First-principles data

PBEsol on rescaled r2SCAN geometries gives an excess chlorine atom in a-Ru₅₀Ta₅₀ (in one cell, at the highest saddle of the easiest endless path, with nearby atoms Ru 2.24, Ta 2.32, Ta 2.36, Ta 2.37, Ru 2.68, Ta 2.92 Å away, without zero-point energy) (remark: not checked against measurements; an unconverged hop may be higher; for H in metallic glasses such barriers are mostly above the measured ones; a learned potential made the glass) an activation energy of permeation (per atom, from Cl2 gas) of 2.59 eV.
PBEsol on rescaled r2SCAN geometries predicts that an excess hydrogen atom in a-Mo₂C (in one cell, at the highest saddle of the easiest endless path, with nearby atoms Mo 1.74, Mo 1.77, Mo 1.77 Å away, without zero-point energy) (remark: not checked against measurements; for H in metallic glasses such barriers are mostly above the measured ones; a learned potential made the glass) has an activation energy of permeation (per atom, from H2 gas) of 0.47 eV and an activation energy of diffusion of 0.85 eV.
PBEsol on rescaled r2SCAN geometries gives an excess hydrogen atom in a-Ti₃₅Al₁₅N₅₀ (in one cell, at the highest saddle of the easiest endless path, with nearby atoms Ti 1.73, Ti 1.84, N 2.23 Å away, without zero-point energy) (remark: not checked against measurements; for H in metallic glasses such barriers are mostly above the measured ones; a learned potential made the glass) an activation energy of permeation (per atom, from H2 gas) of 1.12 eV and an activation energy of diffusion of 1.83 eV.
PBEsol on rescaled r2SCAN geometries predicts that an excess chlorine atom in a-Ti₄₂Si₈N₅₀ (in one cell, at the highest saddle of the easiest endless path, with nearby atoms Ti 2.24, Ti 2.37, Si 2.44, Ti 2.47, N 2.57 Å away, without zero-point energy) (remark: not checked against measurements; for H in metallic glasses such barriers are mostly above the measured ones; a learned potential made the glass) has an activation energy of permeation (per atom, from Cl2 gas) of 1.77 eV.
RPBE on rescaled r2SCAN geometries predicts that an excess oxygen atom in a-Al₆₀Ti₄₀ (in one cell, at the highest saddle of the easiest endless path, with nearby atoms Al 1.89, Ti 2.00, Ti 2.00, Al 2.04 Å away, without zero-point energy) (remark: not checked against measurements; for H in metallic glasses such barriers are mostly above the measured ones; a learned potential made the glass) has an activation energy of permeation (per atom, from triplet O2 gas) of -2.40 eV and an activation energy of diffusion of 1.69 eV.
PBEsol on rescaled r2SCAN geometries predicts that an excess carbon atom in a-Ti₄₂Si₈N₅₀ (in one cell, at the highest saddle of the easiest endless path, with nearby atoms Ti 1.99, Ti 2.01, Ti 2.13 Å away, without zero-point energy) (remark: not checked against measurements; for H in metallic glasses such barriers are mostly above the measured ones; a learned potential made the glass) has an activation energy of permeation (per atom, from diamond) of 2.66 eV and an activation energy of diffusion of 3.77 eV.